{"formula": "AlNaS2", "sg": "No. 115", "xc": "DFT (r2SCAN)", "me* [m₀]": 0.31}
{"formula": "Ca6S2Se3Te", "sg": "No. 12", "xc": "mBJ", "remark": "doubtful", "me* [m₀]": 0.47}
{"formula": "AlInS6Zn3", "sg": "No. 160", "xc": "HSE06+D3(BJ)", "me* [m₀]": 0.25}
{"formula": "Be2HgS4Zn", "sg": "No. 160", "xc": "DFT (PBEsol)", "me* [m₀]": 0.23}
{"formula": "AsLi2Na", "sg": "No. 160", "xc": "DFT-LDA", "me* [m₀]": 0.11}
{"formula": "KNaS", "sg": "P4/nmm", "xc": "DFT (r2SCAN)", "me* [m₀]": 0.34}
{"formula": "ClI4Rb5", "sg": "No. 71", "xc": "MGGAC", "me* [m₀]": 0.41}
{"formula": "O6Sr2TiZr", "sg": "No. 6", "xc": "AM05", "remark": "doubtful", "me* [m₀]": 4.00}
{"formula": "InGaAl2Sb4", "sg": "P-4m2", "xc": "r²SCAN+D4", "me* [m₀]": 0.13}
{"formula": "LiTiPtIn", "sg": "F-43m", "xc": "LMBJ", "me* [m₀]": 2.72}
{"formula": "MoN3Y", "sg": "No. 63", "xc": "DFT (PBEsol)", "me* [m₀]": 0.74}
{"formula": "CaMg6Sb6Sr2", "sg": "No. 162", "xc": "vdW-DF2", "me* [m₀]": 0.30}
{"formula": "MgLu2SiO6", "sg": "I4/m", "xc": "hybrid DFT (HSE06)", "me* [m₀]": 0.70}
{"formula": "PtS6SnTi", "sg": "No. 146", "xc": "DFT (r2SCAN)", "me* [m₀]": 1.22}
{"formula": "Al3Ga2InP6", "sg": "No. 115", "xc": "EV93", "remark": "doubtful", "me* [m₀]": 0.50}
{"formula": "Al3BN2P2", "sg": "Cm", "xc": "rSCAN", "me* [m₀]": 0.53}
{"formula": "SrMg2As2", "sg": "I4/mmm", "xc": "SCAN", "me* [m₀]": 0.27}
{"formula": "HgILaO6", "sg": "No. 149", "xc": "rVV10", "me* [m₀]": 0.52}
{"formula": "As4BeGeMgSi", "sg": "No. 82", "xc": "DFT-LDA", "me* [m₀]": 0.32}
{"formula": "NO2TiY", "sg": "No. 24", "xc": "DFT (PBEsol)", "me* [m₀]": 0.75}
{"formula": "CaPdBi2O6", "sg": "R3", "xc": "DFT (r2SCAN)", "me* [m₀]": 0.98}
{"formula": "Al2GaN5Sc2", "sg": "No. 119", "xc": "revTPSS", "me* [m₀]": 0.42}
{"formula": "Ba5O15Sb4", "sg": "No. 164", "xc": "r²SCAN+D3(BJ)", "me* [m₀]": 0.23}
{"formula": "SrV2PdS8", "sg": "P-3", "xc": "r²SCAN+D3(BJ)", "me* [m₀]": 0.71}
{"formula": "AsLi6Sb", "sg": "No. 123", "case": "1 + 1 superlattice", "xc": "WC", "me* [m₀]": 0.34}
{"formula": "O6SbScSr2", "sg": "No. 12", "xc": "MS2", "me* [m₀]": 0.61}
{"formula": "AgCuIn2SSe3", "sg": "No. 1", "xc": "DFT (r2SCAN)", "remark": "doubtful: the gap is so narrow that the bands may be inverted", "me* [m₀]": 0.05}
{"formula": "Al3AsInPSb2", "sg": "No. 8", "xc": "DFT (r2SCAN)", "me* [m₀]": 0.14}
{"formula": "As2CsMg4P", "sg": "No. 123", "xc": "vdW-DF-cx", "me* [m₀]": 0.34}
{"formula": "Br2Cl2Cs2Zn", "sg": "No. 139", "xc": "WC", "me* [m₀]": 0.49}
{"formula": "Al2SeS", "sg": "P2/m", "xc": "DFT-LDA", "me* [m₀]": 0.88}
{"formula": "AuScS2", "sg": "R-3m", "xc": "DFT-LDA", "me* [m₀]": 0.35}